Simulation summary

GGA-PBEsol gives BiPO4 [I41/a] an E$_{form}$ of -2.00 eV/atom. Measurements on BiPO4 (monoclinic, P21/c) find a formation enthalpy of -1173 kJ/mol.
PET-MAD-S 1.6 (machine-learned potential) gives RbKP$_{6}$ [P4/mcc, #124] an E$_{form}$ of 0.05 eV/atom.
MACE-MPA-0 (machine-learned potential) gives Sr$_{2}$MgPb$_{3}$ [Cm, #8] an E$_{form}$ of -0.38 eV/atom.
HSE06 predicts that BiK2RbCs3As [P3m1, #156] has an E$_{form}$ of -0.36 eV/atom.
SevenNet-0 (machine-learned potential) gives Cr$_{3}$N$_{2}$ [R$\bar{3}$c, #167] an E$_{form}$ of -0.51 eV/atom.
HSE06 gives CaCdZnSi2 [I-4m2] an E$_{form}$ of -0.19 eV/atom.
AM05 gives Cu6Ge [R-3m] (remark: doubtful: it includes the strain energy of another functional's geometry) an E$_{form}$ of 0.00 eV/atom.
LDA gives NaBi$_{2}$TaO$_{6}$ [R3, #146] (R3-ordered, unlike-pair fraction 50%) (remark: doubtful: it includes the strain energy of another functional's geometry) an E$_{form}$ of -2.27 eV/atom.
MACE-MPA-0 (machine-learned potential) predicts that IrRuNiSi3 [Pm] has an E$_{form}$ of -0.50 eV/atom.
GGA-PBEsol predicts that SrCaPd2Ga4Si2 [C2] has an E$_{form}$ of -0.61 eV/atom.
GGA-PBEsol predicts that RhSn$_{2}$ [Pnma, #62] has an E$_{form}$ of -0.34 eV/atom.
LDA gives UAgSn [P6$_{3}$/mmc, #194] (remark: doubtful: it includes the strain energy of another functional's geometry) an E$_{form}$ of 0.08 eV/atom.
PET-OMAD-S (machine-learned potential) gives Sc3Pd2In4 [P-6] an E$_{form}$ of -0.68 eV/atom.
WC predicts that Pd$_{6}$Cu$_{2}$B [Fm$\bar{3}$m, #225] has an E$_{form}$ of -0.13 eV/atom.
r²SCAN predicts that Ba$_{2}$Cu$_{2}$Cd$_{2}$O$_{5}$ [C2/m, #12] has an E$_{form}$ of -1.56 eV/atom.
HSE06 predicts that Na$_{2}$TlInI$_{4}$ [Imma, #74] has an E$_{form}$ of -1.06 eV/atom.
HSE06 predicts that TiSn$_{2}$TaO$_{6}$ [Fm$\bar{3}$m, #225] (remark: doubtful: it includes the strain energy of another functional's geometry) has an E$_{form}$ of -2.11 eV/atom.
MS-B86bl predicts that Al4Bi3Sb [I4mm] (remark: doubtful: it relaxed to a cell whose proportions differ from the given one's by over 8%) has an E$_{form}$ of 0.09 eV/atom.
GGA-PBEsol predicts that Zn$_{2}$Pb$_{3}$S$_{3}$Se$_{2}$ [R$\bar{3}$m, #166] has an E$_{form}$ of -0.47 eV/atom.
TPSS gives CdHg3S4 [R3m] (remark: doubtful: it includes the strain energy of another functional's geometry) an E$_{form}$ of -0.22 eV/atom.
r²SCAN gives MgCd$_{2}$HgSTe$_{3}$ [Pm, #6] an E$_{form}$ of -0.61 eV/atom.
HSE06 gives BaNiSn$_{2}$ [Cmcm, #63] an E$_{form}$ of -0.52 eV/atom.
GGA-PBEsol predicts that Rh$_{3}$Ag$_{2}$ [R$\bar{3}$m, #166] has an E$_{form}$ of 0.11 eV/atom.
r²SCAN+D4 predicts that CH6F6N3Sb [R-3m] has an E$_{form}$ of -1.35 eV/atom.
RPA@r²SCAN predicts that K$_{2}$TiWN$_{4}$ [I$\bar{4}$, #82] has an E$_{form}$ of -0.77 eV/atom.
RPA@r²SCAN gives Mg$_{2}$CoAl [P6$_{3}$/mmc, #194] an E$_{form}$ of -0.04 eV/atom.
rev-vdW-DF2 gives WV2S2Se4 [Cm] an E$_{form}$ of -0.78 eV/atom.
HSE06 gives Al$_{2}$In$_{4}$SbPAs$_{4}$ [Cm, #8] an E$_{form}$ of -0.40 eV/atom.
GGA-PBEsol predicts that Y$_{2}$ScGaN$_{4}$ [I$\bar{4}$m2, #119] has an E$_{form}$ of -1.38 eV/atom.
r²SCAN predicts that La$_{5}$Lu$_{3}$Sb$_{8}$ [R$\bar{3}$m, #166] has an E$_{form}$ of -1.40 eV/atom.
GGA-PBEsol predicts that MoCu$_{3}$ [Fm$\bar{3}$m, #225] has an E$_{form}$ of 0.34 eV/atom.
HSE06 predicts that Lu2SiSe [R-3m] has an E$_{form}$ of -1.37 eV/atom.